DFT results

- amorphous SiO2 with 4.1 OH per nm², diethyl disulfide adsorbed, 1.45 nm² cell, gas at 10 Pa: transition-state theory on HSE06-D3(BJ)//r2SCAN+rVV10 (remark: not checked against measurements; one patch of a glass that a learned potential made; the slab has a lower form) log10 of the equilibrium fractional coverage by the intact molecule at 250 °C, ignoring reactions -2.2